an O vacancy near the interface of amorphous HfO2 on monolayer WSe2, 3.2 Å into the amorphous HfO2 from interface 1, at a site bonded to 3 Hf by TASK (remark: one site in one model; one charge is only metastable; a nearby site is lower; a lower state of another sort isn't counted; the defect moves or rebonds away from this site; a lower structure may be missing; the same calculation in HSE06 missed its lab check) -> +2/+1 transition energy above the valence-band top of single-layer WSe₂ 1.51 eV
V_O near the a-Al₂O₃/1L-WSe₂ interface, at a depth of 4.9 Å in amorphous Al₂O₃ from interface 2, 3-fold coordinated by Al by HSE06+D3(BJ) (remark: one site in one model; not converged with the cell's size; a lower structure may be missing; this method missed its lab check) -> +2/0 transition energy above the valence-band top of single-layer WSe₂ 1.27 eV, (+2/0) thermodynamic charge transition level referenced to the conduction-band minimum of monolayer WSe₂, positive downward 0.48 eV, ε(+2/0) − E_VBM, a-Al₂O₃ 3.56 eV, energy from the +2/0 transition level up to the amorphous Al₂O₃ CBM 1.88 eV
an N vacancy near the interface of h-BN on monolayer WSe2, 5.1 Å into the h-BN from interface 1, at a site bonded to 3 B by HISS (remark: one site in one model; one charge is only metastable; includes a wider rearrangement of the stack; the same calculation in HSE06 missed its lab check) -> +1/0 transition energy above the valence-band top of single-layer WSe₂ 1.98 eV